Simulation summary

According to PET-OMat-S (machine-learned potential), monoclinic Ge3Si13 in Pm (biaxial ε_∥ = +0.75%, (001) plane) has an E_strain of 1.450 meV per atom and a mean in-plane stress (negative in compression) of 1.456 GPa.
At the SevenNet-0 (machine-learned potential) level, RuCoAl in Cmcm (+2% biaxial strain in the (001) plane) shows an E_strain of 8.358 meV per atom and a mean in-plane stress (negative in compression) of 4.997 GPa.
At the GGA-PBEsol level, Ge3Si3N8 in Pm (-2.25% uniaxial strain along [010]) shows an E_strain of 8.401 meV per atom and a stress along the uniaxial loading direction (positive for tension) of -10.41 GPa.
At the MACE-MPA-0+D3(BJ) (machine-learned potential) level, orthorhombic Ba2SrTi3O9 in Cmmm (uniaxial strain ∥ [001]: -2.25%) shows an E_strain of 5.401 meV per atom and a stress along the uniaxial loading direction (positive for tension) of -6.308 GPa.
At the GFN1-xTB (tight binding) level, orthorhombic Sn5Ge11 in Pmm2 (biaxial ε_∥ = -1.5%, (010) plane) shows an E_strain of 3.653 meV per atom and a mean in-plane stress (negative in compression) of -1.482 GPa.
At the GGA-PBEsol level, In4GaP3Sb2 in R3m (-3% biaxial strain in the (11-20) plane) shows an E_strain of 16.36 meV per atom and a mean in-plane stress (negative in compression) of -3.176 GPa.
According to PET-OMat-S (machine-learned potential), a nanosheet of VS2 (vanadium disulfide) (uniaxial strain of +1.5% parallel to the shortest primitive vector, no Poisson relaxation) has an E_strain of 1.661 meV per atom and an in-plane uniaxial stress (+ tensile, − compressive) of 1.181 N/m.
At the EAM (force field) level, orthorhombic Ag3Al5 in Amm2 (uniaxial strain ∥ [001]: +2.25%) shows an E_strain of 1.777 meV per atom and a stress along the uniaxial loading direction (positive for tension) of 1.364 GPa.
According to GGA-PBE, Ga4PBi2Sb in I-42m (+4.5% uniaxial strain along [001]) has an E_strain of 9.270 meV per atom and a stress along the uniaxial loading direction (positive for tension) of 2.322 GPa.
At the GGA-PBEsol level, Ba2ZrTiO6 in P4/mmm (-0.8% uniaxial strain along [110]) shows an E_strain of 0.779 meV per atom and a stress along the uniaxial loading direction (positive for tension) of -2.083 GPa.
At the GGA-PBEsol level, a nanosheet of BiTeCl (bismuth tellurochloride) (-1.6% uniaxial strain along the shortest lattice vector) shows an E_strain of 1.543 meV per atom and an in-plane uniaxial stress (+ tensile, − compressive) of -0.483 N/m.
According to DFT-LDA, thallium indium disulfide-II (+6.75% shear deformation between [0001] and [11-20]) has an E_strain of 9.806 meV per atom and a shearing stress (τ) of 2.018 GPa.